Simulation summary

1. Nb₂Ru₃Pt₃ (Pmmm): r2SCAN stiffness matrix element C44 211 GPa, stiffness matrix element C55 214 GPa, stiffness matrix element C66 204 GPa
2. Pd₅AuAs₂ (Immm): r2SCAN stiffness matrix element C44 53.1 GPa, stiffness matrix element C55 12.7 GPa, stiffness matrix element C66 50.4 GPa
3. La₃Rh₂Al₉ (Immm): r2SCAN stiffness matrix element C11 182 GPa, stiffness matrix element C12 61.4 GPa, stiffness matrix element C13 57.1 GPa, stiffness matrix element C22 118 GPa, stiffness matrix element C23 55.4 GPa, stiffness matrix element C33 152 GPa
4. Y₆P₂SeS₃ (C2/m): r2SCAN stiffness matrix element C44 92.1 GPa, stiffness matrix element C55 48.8 GPa, stiffness matrix element C66 44.7 GPa, stiffness matrix element C15 21.6 GPa, stiffness matrix element C25 -11.3 GPa, stiffness matrix element C35 -8.3 GPa
5. ZnIn2Se2S2 (P1): r2SCAN+rVV10 stiffness matrix element C44 29.7 GPa, stiffness matrix element C55 29.1 GPa, stiffness matrix element C66 33.3 GPa, stiffness matrix element C14 0.2 GPa, stiffness matrix element C15 0.2 GPa, stiffness matrix element C16 0.8 GPa
6. Zr5O2N5 (C2/m): r2SCAN stiffness matrix element C44 65.5 GPa, stiffness matrix element C55 134 GPa, stiffness matrix element C66 167 GPa, stiffness matrix element C15 -24.1 GPa, stiffness matrix element C25 -7.6 GPa, stiffness matrix element C35 0.7 GPa
7. Co₇Ga₃ (C2/m): r2SCAN stiffness matrix element C44 119 GPa, stiffness matrix element C55 95.7 GPa, stiffness matrix element C66 63.0 GPa, stiffness matrix element C15 16.9 GPa, stiffness matrix element C25 34.3 GPa, stiffness matrix element C35 -46.3 GPa
8. SrMnSi₂O₆ (C2/c): r2SCAN+U stiffness matrix element C46 -6.9 GPa
9. C₆H₈BrNO (P2₁/c): r2SCAN+rVV10 stiffness matrix element C44 4.5 GPa, stiffness matrix element C55 4.9 GPa, stiffness matrix element C66 4.7 GPa, stiffness matrix element C15 0.0 GPa, stiffness matrix element C25 -0.5 GPa, stiffness matrix element C35 -0.6 GPa
10. La₂Cu₃Au₂ (C2/m): r2SCAN stiffness matrix element C11 125 GPa, stiffness matrix element C12 72.1 GPa, stiffness matrix element C13 50.1 GPa, stiffness matrix element C22 129 GPa, stiffness matrix element C23 59.3 GPa, stiffness matrix element C33 109 GPa
11. ScPd₆Sb (P4/mmm): r2SCAN stiffness matrix element C11 258 GPa, stiffness matrix element C12 99.2 GPa, stiffness matrix element C13 131 GPa, stiffness matrix element C33 221 GPa, stiffness matrix element C44 78.6 GPa, stiffness matrix element C66 28.3 GPa
12. C₃₀H₃₀Er₂N₂O₁₆ (P1̄): r2SCAN+rVV10 stiffness matrix element C11 49.8 GPa, stiffness matrix element C12 22.2 GPa, stiffness matrix element C13 26.7 GPa, stiffness matrix element C22 59.5 GPa, stiffness matrix element C23 12.6 GPa, stiffness matrix element C33 25.7 GPa
13. Sc₂ZrSb₃ (I4/mmm): r2SCAN+rVV10 stiffness matrix element C11 140 GPa, stiffness matrix element C12 80.8 GPa, stiffness matrix element C13 24.8 GPa, stiffness matrix element C33 194 GPa, stiffness matrix element C44 29.9 GPa, stiffness matrix element C66 85.0 GPa
14. C₁₂H₈Ag₂FeN₈ (C2/c): r2SCAN+rVV10 stiffness matrix element C11 57.0 GPa, stiffness matrix element C12 13.0 GPa, stiffness matrix element C13 38.6 GPa, stiffness matrix element C22 40.3 GPa, stiffness matrix element C23 20.6 GPa, stiffness matrix element C33 43.7 GPa
15. ZrVRh₆ (P4/mmm): r2SCAN stiffness matrix element C11 386 GPa, stiffness matrix element C12 188 GPa, stiffness matrix element C13 182 GPa, stiffness matrix element C33 382 GPa, stiffness matrix element C44 168 GPa, stiffness matrix element C66 178 GPa
16. Sr₂Nb₂O₇ (Cmcm): r2SCAN stiffness matrix element C11 333 GPa, stiffness matrix element C12 73.9 GPa, stiffness matrix element C13 111 GPa, stiffness matrix element C22 172 GPa, stiffness matrix element C23 61.8 GPa, stiffness matrix element C33 247 GPa